Simulation summary

- amorphous HfO2 with 6.7 F per nm², tetrakis(dimethylamido)hafnium adsorbed, 1.19 nm² cell: HSE06-D3(BJ)//r2SCAN+rVV10 (remark: not checked against measurements; one patch of a glass that a learned potential made; the slab has a lower form) molecular adsorption energy, E(surface + molecule) − E(surface) − E(molecule) -2.93 eV
- TiN(111) with 1 ML of O in the next N positions and H on 1/3 of the O, holding the O-MoOF$_{3}$* left by O-H* + MoOF$_{4}$ → O-MoOF$_{3}$* + HF, H2 adsorbed, 0.93 nm² periodic slab model: optB88-vdW//r2SCAN+rVV10 (remark: not checked against measurements) molecular adsorption energy, E(surface + molecule) − E(surface) − E(molecule) -0.13 eV